First-principles data

formula & symmetry & functional & result \\
\hline
YMgAg6 & C2/m & r²SCAN & states at the Fermi level per eV per atom of its element (Y 4d) 1.20; states at the Fermi level per eV per atom of its element (Ag 4d) 0.044 \\
La₂MgPd₄Si₃ & P4̄m2, no. 115 & r²SCAN & states at the Fermi level per eV per atom of its element (La 5d) 0.62; states at the Fermi level per eV per atom of its element (La 4f) 0.069; states at the Fermi level per eV per atom of its element (Pd 4d) 0.23; states at the Fermi level per eV per atom of its element (Si 3p) 0.46 \\
Zr2NbPt & Ama2 & r²SCAN & states at the Fermi level per eV per atom of its element (Zr 4d) 0.70; states at the Fermi level per eV per atom of its element (Nb 4d) 0.91; states at the Fermi level per eV per atom of its element (Pt 5d) 0.27 \\
Y₅Co₂B₆ & R3̄m, no. 166 & r²SCAN & states at the Fermi level per eV per atom of its element (Y 4d) 0.54; states at the Fermi level per eV per atom of its element (Co 3d) 0.43; states at the Fermi level per eV per atom of its element (B 2p) 0.080 \\
Th₃AgC & Cmcm, no. 63 & r²SCAN & states at the Fermi level per eV per atom of its element (Th 6d) 0.79; states at the Fermi level per eV per atom of its element (Th 5f) 0.23; states at the Fermi level per eV per atom of its element (Ag 4d) 0.054; states at the Fermi level per eV per atom of its element (C 2p) 0.18 \\
PdSb & P2₁/m, no. 11 & r²SCAN & states at the Fermi level per eV per atom of its element (Pd 4d) 0.28; states at the Fermi level per eV per atom of its element (Sb 5s) 0.083; states at the Fermi level per eV per atom of its element (Sb 5p) 0.50 \\
Hf₂BiP & R3m, no. 160 & r²SCAN & states at the Fermi level per eV per atom of its element (Hf 5d) 0.15; states at the Fermi level per eV per atom of its element (Bi 6s) 0.002; states at the Fermi level per eV per atom of its element (Bi 6p) 0.028; states at the Fermi level per eV per atom of its element (P 3p) 0.010 \\
TiTa₃Nb₄ & P4/mmm, no. 123 & r²SCAN & states at the Fermi level per eV per atom of its element (Ti 3d) 1.69; states at the Fermi level per eV per atom of its element (Ta 5d) 1.10; states at the Fermi level per eV per atom of its element (Nb 4d) 1.25 \\